Q: What does vdW-DF3-opt2 give for MgCO3 (P321)?
A: The calculated widest gap near the Fermi level is 4.910 eV and the calculated gap between filled and empty levels is 4.910 eV.

Task: estimate the r2SCAN+D3(BJ) result for a two-dimensional crystal of ZrSn2S4Se2 (C2/m) (1-layer).
Answer: energy of formation -0.85 eV per atom

Q: What does AM05 give for the (1 0 1) facet of Zr4PtGa (P4/mcc) (4.2 Å thick layer)?
A: The work function is 3.25 eV.

Task: estimate the PET-MAD-S 1.6 (machine-learned potential) result for the (10-10) facet of TiMo2 (P-3m1) (7.6 Å thick layer).
Answer: surface energy 3.13 J/m²

Q: What does DFT (r2SCAN) give for the (0 1 0) facet of Ti6TaIn5 (Cmmm) (19.7 Å thick layer)?
A: The mean distance to the nearest neighbour is 2.869 Å, the distance between the film's outermost nuclei is 17.87 Å and the shortest distance between two atoms is 2.716 Å.

Task: estimate the r2SCAN+rVV10 result for a neutral chlorine monovacancy in CoTcCl6 (P-31m) (periodic cell with 24 atoms).
Answer: net spin moment of the cell 9 μB and largest spin moment on one atom 2.601 μB

Q: What does DFT (r2SCAN) give for iridium on the germanium site in Fe3Ge (Pm-3m) (1 in every 8 substituted)?
A: The density of states within about 0.4 eV of the Fermi level is 0.551 states/eV per atom, the spin polarisation near the Fermi level is -20.96 %, the net spin moment of the cell is 62.83 μB and the largest spin moment on one atom is 2.771 μB.

Task: estimate the hybrid DFT (HSE06) result for palladium on the rhodium site (next to 1 Au and 6 La) in La6Rh2CoAu (R3) (1 in every 8 substituted).
Answer: substitution energy 0.15 eV

Task: estimate the DFT (PBEsol) result for Sn3Ge3Se3STe2 (Cm).
Answer: density 6.036 g/cm³, mean distance to the nearest neighbour 2.746 Å, lattice constant a 18.20 Å, lattice constant b 4.116 Å, lattice constant c 8.317 Å and β of the conventional cell 104.1 °

Task: estimate the r2SCAN+SOC result for the (0 1 0) facet of Sc5ZrP6 (C2/m) (11.1 Å thick layer) (remark: doubtful: it includes the strain energy of another functional's geometry).
Answer: surface energy 1.62 J/m²

Task: estimate the HSE03 result for the (0 1 0) facet of Ba2AuCu (Amm2) (9.1 Å thick layer) (remark: doubtful: it includes the strain energy of another functional's geometry).
Answer: surface energy 0.50 J/m²

Task: estimate the DFT (PBEsol) result for carbon on the nitrogen site (site 6 of 8) in ZnN6 (C2) (doped with 2.08% carbon).
Answer: net spin moment of the cell 1 μB and largest spin moment on one atom 0.301 μB

Q: What does DFT (PBEsol) give for CsKMnCl4Br2 (I-4m2)?
A: The net moment is 0.33 μB per atom.

Task: estimate the DFT (PBEsol) result for the (11-20) surface of Ti2InN (P63/mmc) (6.1 Å film).
Answer: calculated band gap 0.00 eV
When bulk Ti2InN (Cr2AlC type, P63/mmc) is measured, the band gap is 0 eV (a metal, no gap).

Q: What does MGGAC give for vanadium on the gallium site in GaAs (1 in every 16 substituted)?
A: The net spin moment of the cell is 2.002 μB and the largest spin moment on one atom is 1.979 μB.

Task: estimate the LAK result for Sn4Ge4SeTe7 (P1).
Answer: calculated widest gap near the Fermi level 0.450 eV and calculated gap between filled and empty levels 0.450 eV

Task: estimate the hybrid DFT (HSE06) result for the (0001) facet of Cu3In (P63/mmc) (8.6 Å thick layer).
Answer: calculated band gap 0.00 eV

Q: What does DSH give for Bi4Al3GaO12 (P2) (remark: doubtful: the k-points may have missed a band edge, or a crossing of bands)?
A: The calculated band gap is 4.16 eV.

Task: estimate the DFT (PBEsol) result for Rb substituting for Ba in BaNiO3 (P63mc) (1 in 6).
Answer: substitution energy 4.24 eV

Task: estimate the r2SCAN+rVV10 result for AgNi5Te8 (I-4m2).
Answer: density of states within about 0.4 eV of the Fermi level 0.620 states/eV per atom

Task: estimate the DFT (r2SCAN) result for Sc10Bi5Sb3Te2 (Amm2).
Answer: energy of formation -1.04 eV per atom

Q: What does vdW-DF2 give for La substituting for Sc in ScCu2O4 (C2/c) (1 in 4)?
A: The net spin moment of the cell is 3.518 μB.

Task: estimate the DFT (PBEsol) result for Sc3Pd4Ag (R-3m).
Answer: density of states within about 0.4 eV of the Fermi level 0.597 states/eV per atom

Task: estimate the N12 result for Pb substituting for Sn in MgZr6Sn (P-6m2) (1 in 6).
Answer: density of states within about 0.4 eV of the Fermi level 0.971 states/eV per atom